According to r²SCAN, Ba5Pt2Sn (space group I4/mcm, no. 140) has an incompressibility of 28 GPa.

At the r²SCAN level, Ca3In2P4 (space group C2/c, no. 15) shows an incompressibility of 46 GPa.

At the r²SCAN level, BaCaLa2Co (space group P4/mmm, no. 123) shows an incompressibility of 21 GPa.

At the r²SCAN+rVV10 level, CrVTe4 (space group C2/m) shows an incompressibility of 39 GPa.

According to r²SCAN, Sc3HfSi8 (space group Pmm2, no. 25) has an incompressibility of 102 GPa.

At the r²SCAN level, Sc2HfZn3 (space group P4/mmm) shows an incompressibility of 94 GPa.

At the r²SCAN level, NbCo4Ga3 (space group R-3m) shows an incompressibility of 185 GPa.

At the r²SCAN level, NbCo4Al5 (space group P4/mmm) shows an incompressibility of 173 GPa.

According to r²SCAN+rVV10, Y4RhTeSe2 (space group P2/m, no. 10) has an incompressibility of 70 GPa.

According to r²SCAN, Rb3K2TlF6 (space group C2/m, no. 12) has an incompressibility of 33 GPa.

At the r²SCAN level, La6CoSn2 (space group Fm-3m) shows an incompressibility of 40 GPa.

According to r²SCAN, Sr3Sn5 (space group Cmcm) has an incompressibility of 36 GPa.

According to r²SCAN, ScAgAu2Ga2 (space group P-3m1, no. 164) has an incompressibility of 105 GPa.

At the r²SCAN level, CaSnB12 (space group Fm-3m, no. 225) shows an incompressibility of 156 GPa.

At the r²SCAN+rVV10 level, NaZn2(SO3)2(OH)·H2O (space group P-1, no. 2) shows an incompressibility of 53 GPa.

At the r²SCAN level, Mg3Au4In7 (space group C2/m, no. 12) shows an incompressibility of 59 GPa.